First-principles data

## interstitial H at the (101) twin boundary in C54 TiSi2, 2.49 solute atoms per nm², with a the shortest axis and c the longest
DFT (r2SCAN) results
remark: the solute's site lies off the boundary plane
minimum H-Si distance: 1.79 Å
minimum H-Ti distance: 1.84 Å
H solute Bader net charge: -0.67 e
segregation-induced normal expansion of the grain boundary, relative to the undecorated boundary: 0.04 Å